When gaseous FeI2(CO)3 (name: tricarbonyldiiodoiron) is calculated with ωB97M-V without VV10//ωB97X-D3(BJ) (remark: not checked against measurements; a ground state's spin is unsure), the average static electronic dipole polarizability is 21.9 Å^3.
We ran ωB97M-V without VV10//ωB97X-D3(BJ) on gaseous GeHMeCl (name: chlorohydrido(methyl)germanium) (remark: not checked against measurements) and found that its average static electronic dipole polarizability is 9.20 Å^3.
We ran ωB97M-V without VV10//ωB97X-D3(BJ) on gaseous SiFClBrI (name: bromochlorofluoroiodosilane) (remark: not checked against measurements) and found that its average static electronic dipole polarizability is 13.6 Å^3.
We ran ωB97M-V without VV10//ωB97X-D3(BJ) on gaseous SiBr(NMe2)3 (name: bromotris(dimethylamino)silane) (remark: not checked against measurements) and found that its average static electronic dipole polarizability is 21.7 Å^3.
When gaseous TiCl2(OH)2 (name: dichlorodihydroxotitanium) is calculated with ωB97M-V without VV10//ωB97X-D3(BJ) (remark: not checked against measurements), the average static electronic dipole polarizability is 11.0 Å^3.
When gaseous Sn(vinyl)3 (name: trivinyltin) is calculated with ωB97M-V without VV10//ωB97X-D3(BJ) (remark: not checked against measurements), the average static electronic dipole polarizability is 18.0 Å^3.
When gaseous IrCp(CNMe) (name: (cyclopentadienyl)(methyl isocyanide)iridium) is calculated with ωB97M-V without VV10//ωB97X-D3(BJ) (remark: not checked against measurements; a ground state's spin is unsure), the average static electronic dipole polarizability is 20.2 Å^3.
When gaseous InF(NH2) (name: amidofluoroindium) is calculated with ωB97M-V without VV10//ωB97X-D3(BJ) (remark: not checked against measurements), the average static electronic dipole polarizability is 7.86 Å^3.
When gaseous MgMe(NH2) (name: amido(methyl)magnesium) is calculated with ωB97M-V without VV10//ωB97X-D3(BJ) (remark: not checked against measurements), the average static electronic dipole polarizability is 7.56 Å^3.
We ran ωB97M-V without VV10//ωB97X-D3(BJ) on gaseous FeCp(NH2) (name: amido(cyclopentadienyl)iron) (remark: not checked against measurements) and found that its average static electronic dipole polarizability is 13.4 Å^3.
When gaseous Mo(allyl)2 (name: bis(allyl)molybdenum) is calculated with ωB97M-V without VV10//ωB97X-D3(BJ) (remark: not checked against measurements; a ground state's spin is unsure), the average static electronic dipole polarizability is 18.0 Å^3.
We ran ωB97M-V without VV10//ωB97X-D3(BJ) on gaseous CoFCl2 (name: dichlorofluorocobalt) (remark: not checked against measurements) and found that its average static electronic dipole polarizability is 9.37 Å^3.